Crystal & Method & Remark & Result \\
\hline
a single Ag adatom at an A step (with a square microfacet) of Ti(0001) & transition-state theory on RPBE with PBEsol's prefactor & the same calculation in r2SCAN+rVV10 missed its lab check on barriers; the prefactor is assumed, and may be tenfold off & exchange rate per path for step descent at 25 °C 4.4 s⁻¹; exchange rate per path for step descent at 100 °C 910 s⁻¹; exchange rate per path for step descent at 250 °C 400000 s⁻¹; exchange rate per path for step descent at 400 °C 1.2e+07 s⁻¹ \\
a single Co adatom at a B step (with a triangular microfacet) of Pd(111) & transition-state theory on PBEsol & the same calculation in r2SCAN+rVV10 missed its lab check on barriers; the adatom is metastable, as it's lower once it enters or rearranges the surface; the prefactor is assumed, and may be tenfold off & exchange rate per path for step descent at 25 °C 2.7e+10 s⁻¹; exchange rate per path for step descent at 100 °C 7e+10 s⁻¹ \\
isolated Mo adatom at the A step of stepped Ag(111) (square microfacet) & transition-state theory on PBEsol with r2SCAN+rVV10's prefactor & the same calculation in r2SCAN+rVV10 missed its lab check on barriers; the adatom is metastable, as it's lower once it enters or rearranges the surface; the prefactor is assumed, and may be tenfold off & exchange rate per path for step descent at 25 °C 3.1e+08 s⁻¹; exchange rate per path for step descent at 100 °C 1.6e+09 s⁻¹; exchange rate per path for step descent at 250 °C 1.1e+10 s⁻¹; exchange rate per path for step descent at 400 °C 3e+10 s⁻¹ \\